[rev-vdW-DF2//r²SCAN+rVV10] Si(100)-(2×1) surface with every surface dimer terminated by one H per atom, etch step H2O2(g) → H2O (near the surface, with no covalent bond to it) + O (on a further Si and a further Si), with the surface's Si-Si parted (the first reaction of H2O2 near the Si-Ge back bond of (*Ge)2(*SiH)SiH; Ge in place of two of the site's Si neighbours), in-plane supercell area: 1.18 nm2 (remark: not checked against measurements): reactant adsorption energy before reaction (negative means binding) = -0.26 eV, reaction energy ΔE_r from the isolated reactants to the product = -4.65 eV
[r²SCAN+rVV10] fluorinated monoclinic ZrO2(001), with 7.5 bridging F per nm², after adsorbing 3.7 HF per nm², 1.07 nm² cell (remark: from a provisional projection): ⟨ICOHP⟩ of H–O bonds, added H bound to 1 O = -9.24 eV, mean ICOBI per H–O bond, added H with 1 O neighbors = 0.77
[r2SCAN] non-crystalline In–Ga–Zn oxide with [In]:[Ga]:[Zn] = 3:1:1, O atom (bonded to 3 In at 2.01 to 2.15 Å), melt-quench model no. 4, without defects (remark: such values missed their lab check; a learned potential made the glass): C_Q(¹⁷O) = 5.70 MHz, quadrupole asymmetry parameter η = 0.57
[rev-vdW-DF2] *CH₃C(O)CC(CH₃)O → *CH₃CCC(CH₃)O + *O over Mo(110) (remark: this method missed its lab check): activation energy (E_a) relative to the adsorbed reactant state = 0.30 eV
[LAK + defect scattering theory] tetragonal Hf₂Si (I4/mcm, No. 140), Clᵢ center (remark: not checked against measurements): Δρ_0,avg/c in the dilute limit = 40.2 μΩ cm per at.%
[r2SCAN] amorphous In-Zn oxide (In:Zn = 1:1), In atom (bonded to 5 O and 1 H; to 6 O without the defect; 1.95 Å from the defect) at an O vacancy holding one H (charge -1; as H on metal; the missing O was bonded to 3 In and 1 Zn; nearest metals In at 1.7 Å, In at 2.3 Å, In at 2.5 Å, In at 2.5 Å and Zn at 3.5 Å) (remark: not checked against measurements; a learned potential made the glass; it may ionize in a larger cell; metals trap two of the electrons, and in HSE06 such forms are almost never as stable as charge +1; without the cell's charged background, about 0.2 eV higher per unit of positive charge; with the core hole its sign may differ): In 1s BE shift (initial state only) vs. mean In BE of the defect-free film = -0.19 eV, defect-induced initial-state shift in the In 1s binding energy of the same atom = 0.25 eV
[r²SCAN+rVV10] ZrO₂ + 3.12 at.% Ba (cation basis), orthorhombic Pbca, antipolar, with 1.56% of O sites empty to balance the dopant charge, polar-phase (001) in-plane lattice, ε_∥ = +2%, this phase in its lowest-energy epitaxial orientation, single quasirandom Zr₃₁BaO₆₃ supercell: effective coordination number of barium = 7.3, mean bond distance of Ba to its bonded neighbours = 2.649 Å, effective coordination number of zirconium = 6.6, mean bond distance of Zr to its bonded neighbours = 2.155 Å, effective coordination number of oxygen = 3.3, mean bond distance of O to its bonded neighbours = 2.154 Å
[r²SCAN+rVV10//rev-vdW-DF2] the reaction SiHN(CH3)2* → SiN(CH3)2* + H* on Co/Si-terminated CoSi(100) (remark: not checked against measurements; the slab's lower magnetic state isn't used): reaction energy with each species adsorbed separately = 0.51 eV
[B2GP-PLYP-D3(BJ)//ωB97X-D3(BJ)] gaseous In(NMe3), name: (trimethylamine)indium (remark: not checked against measurements; more diffuse functions might bind the anion more; the ion is at best metastable; a dipole-bound anion wouldn't show in this basis): adiabatic electron affinity = -0.02 eV
[r2SCAN] interstitial molecular O₂ in low-density amorphous InGaZnO₄ (ρ = 4.75 g/cm³), site bordering a void, geometry at charge 0: spin-triplet O₂, one O without metal bonds, the other with d(O–Zn) = 2.45 Å (remark: a learned potential made the glass; not checked against measurements, and a related check on crystals missed; one site in one model; includes a lasting rearrangement of the glass; in a larger cell the conduction band may take its electrons): effective correlation energy U = 0.69 eV
[transition-state theory on ωB97M(2)//PBE0-D3(BJ)] gas-phase reaction TiCp2(OiPr)2 → TiCp2(OH)(OiPr) + propene (remark: not checked against measurements): log10 of the high-pressure-limit unimolecular rate constant k∞ in s⁻¹ at 200 °C = -14.8, log10 of the high-pressure-limit unimolecular rate constant k∞ in s⁻¹ at 300 °C = -9.8, log10 of the high-pressure-limit unimolecular rate constant k∞ in s⁻¹ at 400 °C = -6.3
[PBE0-D3(BJ)/SMD//B3LYP-D4 with 12 explicit outer waters] [Zn(H₂PO₄)(H₂O)₅]⁺(aq) = [Zn(HPO₄)(H₂O)₅](aq) + H⁺(aq), ligand, in any protonation state: phosphate (remark: the same calculation in ωB97M-V/SMD missed its lab check; the method's mean absolute error on like measurements is 2.2 log units): pKa (25 °C) = 0.9
[HSE06] polar orthorhombic HfO₂ (Pca2₁, No. 29), Ta_Hf center, charge-state-specific ground-state geometry (remark: not checked against measurements): (0/+) level relative to the valence band maximum = 4.67 eV, ∂(ε(+1/0) − E_VBM)/∂P = 10 meV/GPa, pressure derivative of the (+1/0) level depth below the conduction-band minimum = -1 meV/GPa
[transition-state theory on r²SCAN+rVV10] Cu₂O(100) with 5.6 bridging OH per 100 Å² (model for the native oxide on copper), reaction BuPO3H2 → O2P(OH)Bu* + H* (by O-H scission; BuPO3H2 = butylphosphonic acid), at a gas pressure of 10 Pa, in a 1.43 nm² simulation cell (remark: this method missed its lab check on sticking probabilities; a lower path may exist; the product can fall back, so it assumes a further step that takes 1 s; with estimated vibrations): lg(r_net / s⁻¹) per site, competing pathways excluded, T = 150 °C = 1.3, lg(r_net / s⁻¹) per site, competing pathways excluded, T = 250 °C = 0.0, lg(r_net / s⁻¹) per site, competing pathways excluded, T = 350 °C = -2.7, lg(r_net / s⁻¹) per site, competing pathways excluded, T = 450 °C = -4.6
[CCSD(T)//ωB97X-D3(BJ)] electron-induced heterolytic cleavage of an isolated Si₂F₆ molecule into SiF₃⁺ and SiF₃⁻ ions, parent molecule: hexafluorodisilane (remark: not checked against measurements): thermochemical reaction threshold ΔE(0 K) = 10.41 eV
[ωB97M-V//ωB97X-D3(BJ)] gas-phase ion-pair formation e⁻ + ZrF4(OMe2) → ZrF3(OMe2)⁺ + F⁻ + e⁻ (remark: not checked against measurements): thermochemical reaction threshold ΔE(0 K) = 9.17 eV